Calculated properties

cubic LaYAgZn (F$\bar{4}$3m) by DFT-r2SCAN => nearest neighbours (La–Ag) 3.21 Å, nearest neighbours (Y–Zn) 3.21 Å
orthorhombic Sc$_{2}$Au$_{3}$Ga$_{5}$ (Cmc2$_{1}$) by DFT-r2SCAN => electrons per atom (filled shells, Ga 4p) 2.4, band centre from the Fermi level (filled shells, Ga 4p) -3.67 eV
Ta4BC (P2/m) by DFT-r2SCAN => formation energy -0.57 eV per atom
tetragonal Y$_{2}$SnSi$_{2}$ (P4/mbm) by DFT-r2SCAN => states at the Fermi level 0.41 per eV per atom
hexagonal Hf$_{3}$Ni$_{2}$RhGa$_{3}$ (P$\bar{6}$2m) by DFT-r2SCAN => shear modulus 76.8 GPa, Young's modulus 200 GPa, Poisson ratio 0.30, density 11.4 g/cm³, hydrostatic bulk modulus 165 GPa, universal anisotropy index 0.67
orthorhombic EuMgGe (Pnma) by DFT-HSE06 => computed band gap 0.00 eV
tetragonal Mg$_{4}$RhIn$_{3}$ (P4/mmm) by DFT-r2SCAN => plasma frequency 7.11 eV, rms Fermi velocity 10.7 ×10⁵ m/s, resistivity times mean free path 11.3 ×10⁻¹⁶ Ω m², lowest plasma frequency 6.90 eV, highest plasma frequency 7.21 eV, resistivity times mean free path along best axis 11.1 ×10⁻¹⁶ Ω m²
Nb3NiB7 (Cmcm) by DFT-r2SCAN => states at the Fermi level per eV per atom of its element (Nb 4d) 0.66, states at the Fermi level per eV per atom of its element (Ni 3d) 0.66, states at the Fermi level per eV per atom of its element (B 2p) 0.13